Q: What does DFT-r2SCAN give for Zr$_4$Cr$_2$Ge$_5$ (space group Ibam)?
A: The nearest neighbours (Cr–Ge) is 2.57 Å, the nearest neighbours (Zr–Ge) is 2.66 Å and the nearest neighbours (Ge–Ge) is 2.70 Å.

Q: What does r2SCAN+rVV10 give for In$_3$GaBi (space group P2$_1$/m)?
A: The absorption of a small sphere in water (400 to 700 nm) is 6.4 μm²/μm³ and the absorption of a small sphere in water (700 to 1350 nm) is 2.0 μm²/μm³.

Task: estimate the r2SCAN+rVV10 result for Sr$_6$PoSe$_5$ (space group C2/m).
Answer: nearest neighbours (Sr–Se) 3.06 Å and nearest neighbours (Sr–Po) 3.28 Å

Q: What does DFT-r2SCAN give for ZnGa$_2$Al$_4$ (space group P2$_1$/m)?
A: The electrons per atom (filled shells, Zn 3d) is 9.9, the band centre from the Fermi level (filled shells, Zn 3d) is -7.78 eV, the electrons per atom (filled shells, Ga 4s) is 1.2, the band centre from the Fermi level (filled shells, Ga 4s) is -5.79 eV, the electrons per atom (filled shells, Ga 4p) is 2.2 and the band centre from the Fermi level (filled shells, Ga 4p) is -4.11 eV.